First-principles data

crystal  case  theory  remark  screening function φ(1 Å)  screening function φ(1.1 Å)
isolated neutral Os–Tl atom pair  lowest electronic state found, the interaction energy over the bare nuclei's repulsion  scalar-relativistic r2SCAN  not checked against measurements  0.00397  0.00278